At the AM05 level, Fe2Co3PtNi2 (Pmmm) shows a density of states N(E) averaged over approximately EF ± 0.2 eV of 0.825 states/eV per atom, a spin polarisation near the Fermi level of -55.12 % and a maximum atom-resolved spin moment of 2.792 μ_B.